Q: What does r2SCAN+rVV10 give for a shorted capacitor of polar (Pca21) Hf0.5Zr0.5O2 (001) between W(001) electrodes (8 cation planes thick, ordered alloy, bcc W strained to fit the film, abrupt single-domain model, polarization counted from cubic fluorite, at the interface that the polarization points away from) (remark: not checked against measurements; the electrode is strained by up to 5.2%)?
A: The number of contacts per unit area between film Zr and electrode W atoms is 7.6 per nm², the shortest contact distance between film Zr and electrode W atoms is 3.04 Å and the mean contact distance between the film's zirconium and the electrode's tungsten atoms is 3.28 Å.